Simulation summary

PBEsol (partly with r2SCAN force constants) + T-matrix and Boltzmann transport gives a F interstitial defect (Fᵢ) in α-gallium oxide (charge -1, no free-carrier scattering, averaged over directions) (remark: the same calculation in r2SCAN missed its lab check on dopants that give free carriers; the defect's scattering is probably a little low) a defect concentration for a 10% reduction in lattice thermal conductivity at 300 K of 1.6e+20 cm⁻³. r2SCAN + T-matrix and Boltzmann transport gives a P interstitial defect (Pᵢ) in diamond-cubic germanium (charge -1, no free-carrier scattering) (remark: this method missed its lab check on dopants that give free carriers; rough, as its electronic state depends on the k-points; rough, as an atom is too loosely held to be harmonic; sensitive to a small gap between the defect's levels) a defect concentration for a 10% reduction in lattice thermal conductivity at 300 K of 7.9e+18 cm⁻³ and a defect concentration for a 50% reduction in lattice thermal conductivity at 300 K of 1.6e+20 cm⁻³. HSE06 (partly with r2SCAN force constants) + T-matrix and Boltzmann transport predicts that Pt substituting for Ga (PtGa) in hexagonal gallium nitride (charge -1, 2 unpaired electrons, no free-carrier scattering, averaged over directions) (remark: the same calculation in r2SCAN missed its lab check on dopants that give free carriers; the defect's scattering is probably a little low; leaves out scattering by the defect's spin or reorientation) has a defect concentration for a 10% reduction in lattice thermal conductivity at 300 K of 9e+17 cm⁻³ and a defect concentration for a 50% reduction in lattice thermal conductivity at 300 K of 2.5e+19 cm⁻³. HSE06 (partly with r2SCAN force constants) + T-matrix and Boltzmann transport predicts that interstitial C in zinc-blende GaAs (F-43m) (neutral, 2 unpaired electrons) (remark: the same calculation in r2SCAN missed its lab check; leaves out scattering by the defect's spin or reorientation; from a small supercell, whose images affect the defect strongly; rough, as an atom is too loosely held to be harmonic) has a defect concentration for a 10% reduction in lattice thermal conductivity at 300 K of 1.1e+19 cm⁻³ and a defect concentration for a 50% reduction in lattice thermal conductivity at 300 K of 1.7e+20 cm⁻³. r2SCAN + T-matrix and Boltzmann transport gives a Si interstitial defect (Siᵢ) in indium gallium zinc oxide (ZnInGaO₄) (No. 160) (ordered model, charge +4, no free-carrier scattering, averaged over directions) (remark: this method missed its lab check on dopants that give free carriers; the defect's scattering is probably a little low; the real, disordered material conducts heat much less well; rough, as an atom is too loosely held to be harmonic; its structure depends on the supercell's size) a defect concentration for a 10% reduction in lattice thermal conductivity at 300 K of 3.5e+18 cm⁻³ and a defect concentration for a 50% reduction in lattice thermal conductivity at 300 K of 6.1e+19 cm⁻³. PBEsol (partly with r2SCAN force constants) + T-matrix and Boltzmann transport predicts that a Pt interstitial defect (Ptᵢ) in zinc blende indium phosphide (neutral) (remark: the same calculation in r2SCAN missed its lab check; from a small supercell, whose images affect the defect strongly; rough, as an atom is too loosely held to be harmonic) has a defect concentration for a 10% reduction in lattice thermal conductivity at 300 K of 9.3e+17 cm⁻³ and a defect concentration for a 50% reduction in lattice thermal conductivity at 300 K of 1.4e+19 cm⁻³. PBEsol (partly with r2SCAN force constants) + T-matrix and Boltzmann transport predicts that substitutional Bi (BiC) in carbon (C) (No. 227) (neutral, 1 unpaired electron) (remark: the same calculation in r2SCAN missed its lab check; leaves out scattering by the defect's spin or reorientation; from a small supercell, whose images affect the defect strongly) has a defect concentration for a 10% reduction in lattice thermal conductivity at 300 K of 1e+18 cm⁻³ and a defect concentration for a 50% reduction in lattice thermal conductivity at 300 K of 1.5e+19 cm⁻³. r2SCAN + T-matrix and Boltzmann transport gives a Mo interstitial defect (Moᵢ) in boron nitride (BN) (No. 216) (neutral) (remark: this method missed its lab check) a defect concentration for a 10% reduction in lattice thermal conductivity at 300 K of 1.2e+18 cm⁻³ and a defect concentration for a 50% reduction in lattice thermal conductivity at 300 K of 1.7e+19 cm⁻³.